Calculated properties

* BaSc₂Zr₂C₃ (P2₁/m, no. 11): r2SCAN meta-GGA net spin moment 0.00 Bohr magnetons per atom
* Hf₃TaSi₆As₂ (P1̄, no. 2): OFR2 net spin moment 0.00 Bohr magnetons per atom
* Ti₂₉N₃₀ (P4/m, no. 83): r2SCAN meta-GGA net spin moment 0.00 Bohr magnetons per atom
* Hg₃Cd₂Be₅Te₁₀ (C2, no. 5): r2SCAN+rVV10 net spin moment 0.00 Bohr magnetons per atom
* Cu₂SnS₃ (Cc, no. 9): r2SCAN+rVV10 net spin moment 0.00 Bohr magnetons per atom
* In2GaAlO6 (Pna21): r2SCAN meta-GGA net spin moment 0.00 Bohr magnetons per atom
* Ca₃Co₄Si₄ (I4̄3m, no. 217): r2SCAN meta-GGA net spin moment 0.00 Bohr magnetons per atom
* NiRhTe (P4/nmm, no. 129): r2SCAN+rVV10 net spin moment 0.00 Bohr magnetons per atom